First-principles data

Compound; Symmetry; System; measured; Functional; Result
beryllium telluride BeTe2; Pa-3, no. 205; -; -; TASK; calculated smallest direct gap 0.307 eV
yttrium indium aluminum nitride YInAlN3; P21, no. 4; -; -; PBE; mean atomic volume 15 Å^3/atom
hafnium zirconium titanium oxide HfZr2TiO8; Pm, no. 6; +3% biaxial strain in the (001) plane; -; SevenNet-l3i5+D3(BJ) (machine-learned potential); "strain-induced change in total energy 10.15 meV/atom; mean in-plane stress (negative in compression) 2.724 GPa"
rock-salt CdS; Fm-3m; -; CdS (P63mc): band gap = 2.4 eV (295 K); GW (G₀W₀@PBE); calculated smallest direct gap 2.207 eV